Calculated properties

crystal & symmetry & functional & volume [Å³/atom] \\
\hline
Al$_{4}$Ge$_{5}$Pt & P$\bar{1}$, triclinic & r2SCAN & 20.4 \\
Ag$_{3}$SiZr & Cmcm, orthorhombic & r2SCAN & 17.6 \\
YC & Cmc21 & r2SCAN+rVV10 & 16.6 \\
K$_{2}$SnTe$_{5}$ & I4/mcm, tetragonal & r2SCAN & 35.8 \\
BCr$_{2}$InS$_{6}$ & R$\bar{3}$, rhombohedral & r2SCAN+rVV10 & 18.2 \\
CaCuLi$_{3}$Te$_{3}$ & R3m, rhombohedral & r2SCAN+rVV10 & 23.8 \\
Fe$_{10}$Sn$_{5}$Ta$_{2}$Ti$_{3}$ & I4/mmm, tetragonal & r2SCAN & 14.5 \\
Ag$_{2}$SnTe$_{3}$ & P$\bar{3}$m1, trigonal & r2SCAN+rVV10 & 30.3 \\
F$_{10}$Fe$_{3}$Mn & P1, triclinic & r2SCAN+U & 13.2 \\
MgS$_{2}$Zn & P2$_{1}$/c, monoclinic & r2SCAN+rVV10 & 21.3 \\
Ga3CrTe6 & P21/m & r2SCAN+rVV10 & 30.3 \\
MnMoN & Pmn2$_{1}$, orthorhombic & r2SCAN & 11.5 \\
PdTe$_{4}$ & C2/m, monoclinic & r2SCAN+rVV10 & 26.8 \\
CdMn$_{3}$O$_{8}$Ti$_{2}$ & Imm2, orthorhombic & r2SCAN+U & 12.0 \\
O$_{5}$RuSi & C2/c, monoclinic & r2SCAN+rVV10 & 12.2 \\
BCo$_{2}$Ga & Cmcm, orthorhombic & r2SCAN & 10.1 \\
In$_{3}$NbS$_{6}$ & I$\bar{4}$m2, tetragonal & r2SCAN+rVV10 & 22.2 \\
Cl$_{12}$CsGa$_{3}$Te$_{8}$ & Pm, monoclinic & r2SCAN+rVV10 & 34.7 \\
Fe$_{11}$O$_{16}$ & Cc, monoclinic & r2SCAN+U & 10.9 \\
Cu$_{2}$Mn & C2/m, monoclinic & r2SCAN & 12.4 \\
Ge$_{2}$Mn$_{2}$Y & I4/mmm, tetragonal & r2SCAN & 18.1 \\
BiGa$_{3}$O$_{6}$ & Cmc2$_{1}$, orthorhombic & r2SCAN+rVV10 & 12.8 \\
Cu$_{11}$O$_{5}$ & P$\bar{1}$, triclinic & r2SCAN & 11.4 \\
CoMn$_{2}$S$_{3}$ & I$\bar{4}$2d, tetragonal & r2SCAN+rVV10 & 19.8 \\